Simulation summary

## Ga2NbZr3N2 in P3m1, at the lattice parameters of Ti3NbGa2N2
HISS results
density of states within about 0.2 eV of the Fermi energy: 0.308 states/eV per atom

## Al4Ir2MoNb in P-4m2
DFT-r2SCAN results
density of states within about 0.2 eV of the Fermi energy: 0.502 states/eV per atom

## SnCuTa6 in Pm-3
MS-PBEl results
remark: doubtful: the average over energy may be far from the value at the Fermi level itself, and can even change the other way
density of states within about 0.2 eV of the Fermi energy: 1.306 states/eV per atom

## Sn3Se4Te2 in P-3m1, uniaxial [11-20] strain of +1.6%
r2SCAN-L results
density of states within about 0.2 eV of the Fermi energy: 0.146 states/eV per atom

## ordered In2S0.5Se1.5Te in R3m, at the lattice parameters of Sb4SSe3Te2
EV93 results
density of states within about 0.2 eV of the Fermi energy: 0.147 states/eV per atom

## Co2CaSi2 in I4/mmm
DFT-HSE06 results
density of states within about 0.2 eV of the Fermi energy: 0.220 states/eV per atom

## RuMo2 in I4/mmm
BEEF-vdW results
density of states within about 0.2 eV of the Fermi energy: 1.310 states/eV per atom
avg. Fermi velocity vF: 3.840 10⁵ m/s
ħω_p (directional average): 7.042 eV
in-plane Drude plasma frequency: 7.319 eV
bare c-axis plasma frequency ωp,c: 6.453 eV
mean ρ0 × λ over crystal directions: 5.067 10⁻¹⁶ Ω m²

## Ga2InZnLa in Imm2, at the lattice parameters of LaAuInGa2
DFT-PBEsol results
density of states within about 0.2 eV of the Fermi energy: 0.317 states/eV per atom
ħω_p (directional average): 3.585 eV
mean ρ0 × λ over crystal directions: 26.28 10⁻¹⁶ Ω m²

## ZnCu4S4Te in I-4
mBEEF results
density of states within about 0.2 eV of the Fermi energy: 0.668 states/eV per atom

## Nb3ZrC2N2 in P3m1
DFT-r2SCAN results
density of states within about 0.2 eV of the Fermi energy: 0.585 states/eV per atom

## Au3PdTi2 in P4mm, at the lattice parameters of Zr2PdAu3
OFR2 results
density of states within about 0.2 eV of the Fermi energy: 0.613 states/eV per atom

## AuNi2Y3 in P4/mmm
TASK results
density of states within about 0.2 eV of the Fermi energy: 0.645 states/eV per atom